Calculated properties

Crystal	Space group	Case	Functional	Remark	Result	measured
AgB3O5	Pna21	-	r2SCAN meta-GGA	-	Raman shift of the strongest line 98 1/cm; percentage share of the strongest Raman line in the spectrum's area 28; Raman efficiency of the strongest peak 46 ×10⁻⁹ per cm per sr; Raman scattering efficiency integrated over the whole spectrum 160 ×10⁻⁹ per cm per sr; mean optical dielectric constant 3.27	-
AgLa3S7Si	P63	mobile holes (h⁺)	HSE06 + SOC	-	absolute Seebeck coefficient S(T = 900 K) at doping level N = 1e+18 cm⁻³ 746 uV/K; absolute Seebeck coefficient S(T = 900 K) at doping level N = 1e+19 cm⁻³ 548 uV/K; absolute Seebeck coefficient S(T = 900 K) at doping level N = 1e+20 cm⁻³ 351 uV/K; absolute Seebeck coefficient S(T = 900 K) at doping level N = 1e+21 cm⁻³ 160 uV/K	-
O6PuSe2	P21/c	-	r2SCAN meta-GGA	without LO-TO splitting	highest optical phonon frequency at Γ 843 1/cm	-
Ge2MgO6Zn	C2/c	conduction electrons	HSE06 + SOC	-	absolute Seebeck coefficient S(T = 300 K) at doping level N = 1e+18 cm⁻³ -355 uV/K; absolute Seebeck coefficient S(T = 300 K) at doping level N = 1e+19 cm⁻³ -170 uV/K; absolute Seebeck coefficient S(T = 300 K) at doping level N = 1e+20 cm⁻³ -48 uV/K	-
Cu2GaInS4	I-42m	-	r2SCAN meta-GGA	-	mean onsite force constant of the copper atoms 61 N/m; mean onsite force constant of the indium atoms 153 N/m; mean onsite force constant of the gallium atoms 172 N/m; mean onsite force constant of the sulfur atoms 155 N/m	-
As3Be2PSi2	C2	-	r2SCAN meta-GGA	-	average linear CTE at 1000 K 7.1 ppm/°C; average linear CTE at 1300 K 7.2 ppm/°C	-
2H-SeZn	-	-	r2SCAN meta-GGA	-	average linear CTE at 100 K 4.2 ppm/°C; average linear CTE at 200 K 7.2 ppm/°C; average linear CTE at 300 K 8.1 ppm/°C; average linear CTE at 400 K 8.4 ppm/°C; average linear CTE at 500 K 8.5 ppm/°C; average linear CTE at 700 K 8.6 ppm/°C	SeZn (F-43m): linear thermal expansion coefficient = 7.2 10⁻⁶/K (CVD)
CoOSeSr	P63mc	600 K	r2SCAN meta-GGA	-	frequency at 50% cumulative lattice thermal conductivity 69 1/cm; frequency at 90% cumulative lattice thermal conductivity 138 1/cm	-
AgHfF5	Immm	holes	HSE06 + SOC	-	absolute Seebeck coefficient S(T = 600 K) at doping level N = 1e+18 cm⁻³ 807 uV/K; absolute Seebeck coefficient S(T = 600 K) at doping level N = 1e+19 cm⁻³ 608 uV/K; absolute Seebeck coefficient S(T = 600 K) at doping level N = 1e+20 cm⁻³ 410 uV/K; absolute Seebeck coefficient S(T = 600 K) at doping level N = 1e+21 cm⁻³ 210 uV/K	-
CdS	Pmmn	at 300 K	r2SCAN+rVV10	-	heat-carrier mean free path (median) 26 nm; median group speed of heat-conducting phonon modes 1.4 km s⁻¹; median relaxation time of heat-carrying phonons 17 ps	-
Ba2DyBiO6	Fm-3m	-	r2SCAN meta-GGA	-	first-neighbor distance r(Bi–O) 2.09 Å; first-neighbor distance r(Dy–O) 2.21 Å; first-neighbor distance r(Ba–O) 3.04 Å	-
Sr3Co(CN)3	P63/m	at 300 K	r2SCAN meta-GGA	-	frequency at 50% cumulative lattice thermal conductivity 47 1/cm; frequency at 90% cumulative lattice thermal conductivity 121 1/cm	-